{"compound": "In2TiSe3", "space_group": "P21/m", "method": "DFT-HSE06", "calculated E_g [eV]": 0.00}
{"compound": "hexagonal InGaO3", "space_group": "P63/mmc", "method": "DFT-HSE06", "calculated E_g [eV]": 3.30, "experiment": "InGaO3 (β-Ga2O3 type, C2/m): band gap = 3.3 eV (approximate)"}
{"compound": "Sn2LaTaO6", "space_group": "R-3", "method": "DD-r²SCANH", "calculated E_g [eV]": 4.07}
{"compound": "CdHg2S2Se", "space_group": "Cmc21", "method": "B3LYP", "calculated E_g [eV]": 1.10}
{"compound": "MoPd8", "space_group": "I4/mmm", "system": "+1.5% equibiaxial strain in (001)", "method": "DFT-r2SCAN", "calculated E_g [eV]": 0.00}
{"compound": "Pd2AuTl", "space_group": "P42/mmc", "system": "at 4 GPa", "method": "DFT-PBEsol", "calculated E_g [eV]": 0.00}
{"compound": "ordered SnS0.5Se0.5Te", "space_group": "P2", "method": "PBEsol+SOC", "calculated E_g [eV]": 0.35}
{"compound": "Rb2Se5", "space_group": "C2/m", "system": "in the unit cell of K2Se5", "method": "r²SCAN+D3(BJ)", "calculated E_g [eV]": 0.99}
{"compound": "ordered Hg0.5Zn0.5Te", "space_group": "P3m1", "method": "PBEsol+D3", "calculated E_g [eV]": 0.00}
{"compound": "KVCl6", "space_group": "F-43m", "system": "under uniaxial strain of +2% in the [111] direction", "method": "RS-DDH", "calculated E_g [eV]": 2.79}
{"compound": "LuAl2GaN4", "space_group": "Cmmm", "method": "DFT-HSE06", "calculated E_g [eV]": 3.40}
{"compound": "Nb6PdPt", "space_group": "Pm-3", "method": "DFT (LDA)", "calculated E_g [eV]": 0.00}